Simulation summary

[r²SCAN] Pt6Pd2Cu [P-6m2], point defect Ir_Pt (next to 3 Pd and 9 Pt), 4.17% Ir doping: lattice parameter along the a axis = 2.722 angstrom, length of lattice vector c = 21.01 angstrom, doped-site bond distance d_avg, averaged over the 12 nearest neighbours = 2.771 angstrom, per-atom volume change ΔV/V_0 = -0.276 %